Calculated properties

- SiC (F-43m), glide on (111) with slip vector 1/6[11-2], glide set, on the plane adjacent to a pre-existing intrinsic stacking fault, as in twinning: HSE06 on r2SCAN geometries (remark: not checked against measurements; the cell has little or no gap) γ_us (normal relaxation only, referenced to perfect crystal) 3138 mJ/m², generalized stacking fault energy (GSFE) at the end of the slip path, referenced to the perfect crystal, relaxed only normal to the fault plane -10.7 mJ/m²
- AlAs (F-43m), glide on (111) with slip vector 1/2[1-10], shuffle set, 2% biaxial tensile strain in the slip plane: LDA on r2SCAN geometries (remark: not checked against measurements) unstable stacking energy, atoms relaxed laterally as well as along the fault normal 1011 mJ/m²